r2SCAN run on Ca4MgSn3 (C2/c, no. 15), Ca_Sn^0 center (next to 8 Ca and 2 Sn), supercell size: 32 atoms (remark: doubtful) finished: electronic density of states near the Fermi level (within about 0.4 eV) = 0.225 states/eV per atom
r2SCAN run on Sr2Mg5In3 (C222), Eu substituting for Sr, 1 in 6 finished: electronic density of states near the Fermi level (within about 0.4 eV) = 0.574 states/eV per atom, spin polarization near E_F = 24.90 %, total magnetic moment per cell = 7.189 μ_B, largest atomic spin magnetic moment = 7.016 μ_B
PBEsol run on LiLa2FeO6 (R-3, no. 148) (remark: not the ground state) finished: calculated largest E_g near the Fermi energy = 0.603 eV, calculated HOMO-LUMO gap = 0.603 eV
BEEF-vdW run on Pd3In (Pm-3m, no. 221), W_In center, 1 of 8 replaced finished: electronic density of states near the Fermi level (within about 0.4 eV) = 0.574 states/eV per atom
HISS run on ScO (R-3m), (11-20) surface, 8.2 Å film (remark: doubtful) finished: work function = 2.49 eV
HSE06 run on strontium hafnate (Cmcm, no. 63), Ba_Sr center (8-fold site), 1 of 8 replaced finished: substitutional energy = 0.11 eV
r2SCAN run on nickel, Nb_Ni center, 1 of 27 replaced finished: unit cell dimension a = 3.505 angstrom, avg. dopant–NN distance (12 neighbors) = 2.504 angstrom, atomic volume change ΔΩ/Ω_0 = 2.526 %
OFR2 run on ordered AlP0.5As0.5 (C2/m, no. 12), V_Al^0 center (next to 2 Al, 2 As and 4 P), 32-atom host supercell, chemical potentials taken from the elemental phases (remark: doubtful: it includes the strain energy of another functional's geometry) finished: formation enthalpy = 1.68 eV
BEEF-vdW run on Sc7Sn2Te2 (Imm2, no. 44) finished: electronic density of states near the Fermi level (within about 0.4 eV) = 1.151 states/eV per atom
PBEsol run on gadolinium sesquichloride (C2/m, no. 12), V_Gd^0 center (5-fold site), supercell size: 30 atoms finished: mean outward NN displacement Δr around the defect = 0.059 angstrom, largest displacement of a host atom = 0.214 angstrom
HSE06 run on Fe2Co(110) (I4/mmm, no. 139), film 9.9 angstroms in thickness (remark: doubtful: the cells may be in different spin or electronic states, so their differences needn't come from the stated change) finished: electronic density of states near the Fermi level (within about 0.2 eV) = 0.296 states/eV per atom, spin polarization near E_F = -12.41 %, largest atomic spin magnetic moment = 3.290 μ_B
HSE06 run on La2Cu3AuAs4 (P-4m2, no. 115), As_Cu^0 center (4-fold site), supercell size: 40 atoms finished: electronic density of states near the Fermi level (within about 0.4 eV) = 0.237 states/eV per atom